LAK ΔSCF on r2SCAN geometries predicts that an O atom (of a hydroxyl; neighbours Ga at 1.96 Å (which has 5 O), In at 2.40 Å (6 O), In at 2.53 Å (4 O), In at 2.57 Å (6 O); H at 1.026 Å; 1.03 Å from the defect) at interstitial H (charge -1; as a hydroxyl; nearest metals In at 2.3 Å, Ga at 2.5 Å, In at 2.5 Å, Ga at 2.8 Å and Zn at 3.0 Å) in amorphous InGaZnO4 (cooled at 3 K/ps) (remark: a learned potential made the glass; metals trap two of the electrons, and in HSE06 such forms are almost never as stable as charge +1; without the cell's charged background, about 0.2 eV higher per unit of positive charge) has an O 1s binding energy relative to the average for oxygen in the defect-free film of 0.82 eV.
HSE06 ΔSCF predicts that an O atom (bonded to 1 H at 0.98 Å and 1 Si at 1.66 Å with an angle of 114°; bonded to the added H; 0.5 Å into the amorphous InGaZnO4 from the interface) at an O vacancy with added H (charge +3; 0.4 Å into the amorphous InGaZnO4 from the interface) in a stack of amorphous SiO2 on amorphous InGaZnO4 (model 2) (remark: atoms' shifts narrowly missed their lab check; one small model of the interface; includes a wider rearrangement of the stack; atoms move off their sites; the passivant doesn't stay bonded at the defect) has an O 1s binding energy shift relative to the average inside the defect-free amorphous InGaZnO4 of 3.78 eV.
r2SCAN ΔSCF gives Zn replacing Hf in ordered Hf0.5Zr0.5O2 (No. 7) (polar orthorhombic phase, Hf and Zr in alternate (001) planes, charge -2, atom: O with 2 Zr at 2.07 to 2.20 Å, 1 Hf at 2.13 Å and 1 Zn at 2.42 Å, 2.4 Å from the defect) (remark: such values missed their lab check) an O 1s XPS chemical shift vs. the equivalent site in the defect-free crystal of -0.86 eV, an O 1s core-level binding energy shift relative to the average over O sites in the perfect crystal of -0.64 eV, an O 1s initial-state CLS vs. the equivalent site in defect-free bulk of -0.76 eV and a final-state relaxation contribution to the O 1s BE shift from the perfect-lattice value at the same site of -0.10 eV.
HSE06 ΔSCF on r2SCAN geometries gives an O atom (neighbours In at 2.15 Å (which has 5 O), In at 2.21 Å (6 O), In at 2.26 Å (6 O), In at 2.45 Å (5 O)) in amorphous In-Zn-O with In:Zn = 1:1 (non-defective cell, melt-quench realization 2) (remark: not checked against measurements; a learned potential made the glass) an O 1s binding energy relative to the average for oxygen in the defect-free film of -0.18 eV.